Within r2SCAN+rVV10, amorphous Si41B29Ca16Y14 oxide (remark: a learned potential made the glass) is found to have an electronic dielectric constant of 2.56 and a static dielectric constant of 7.24. Within r2SCAN+rVV10, non-crystalline 47.6Al2O3-42.9B2O3-9.5ZrO2 (mol%) (remark: a learned potential made the glass) is found to have an electronic dielectric constant of 2.65 and a static dielectric constant of 6.93. non-crystalline 85.1TiO2-11.5Nb2O5-3.4Bi2O3 (mol%) was studied in r2SCAN+rVV10 (remark: a learned potential made the glass), where its electronic dielectric constant equals 5.41 and its static dielectric constant equals 29.8. Within r2SCAN+rVV10, non-crystalline Sb25Ag7Ge7Se61 (remark: a learned potential made the glass) is found to have an electronic dielectric constant of 9.72 and a static dielectric constant of 22.6. Within r2SCAN+rVV10, non-crystalline As20S40Se40 (remark: a learned potential made the glass) is found to have an electronic dielectric constant of 6.54 and a static dielectric constant of 8.90. a-Al0.77Hf0.17Sr0.06OxNy (N/(N+O) = 0.07) was studied in r2SCAN+rVV10 (remark: a learned potential made the glass), where its electronic dielectric constant equals 3.21 and its static dielectric constant equals 11.1. Within r2SCAN+rVV10, amorphous Hf62Nb23Sc10Zr5 oxide (remark: a learned potential made the glass) is found to have an electronic dielectric constant of 4.45 and a static dielectric constant of 19.7. Within r2SCAN+rVV10, non-crystalline 60.3SnO2-28.2In2O3-11.5WO3 (mol%) (remark: a learned potential made the glass) is found to have an electronic dielectric constant of 4.34 and a static dielectric constant of 17.2. Within r2SCAN+rVV10, amorphous Ge25Sb15Se60 (remark: a learned potential made the glass) is found to have an electronic dielectric constant of 8.70 and a static dielectric constant of 17.1. non-crystalline Si34Ge26Te40 was studied in r2SCAN+rVV10 (remark: a learned potential made the glass), where its electronic dielectric constant equals 13.3 and its static dielectric constant equals 19.2. non-crystalline Si0.61Y0.39O1.381N0.283 was studied in r2SCAN+rVV10 (remark: a learned potential made the glass), where its electronic dielectric constant equals 3.25 and its static dielectric constant equals 11.0. non-crystalline 33.3Bi2O3-66.7ZrO2 (mol%) was studied in r2SCAN+rVV10 (remark: a learned potential made the glass; the cells have voids), where its electronic dielectric constant equals 5.08 and its static dielectric constant equals 27.6.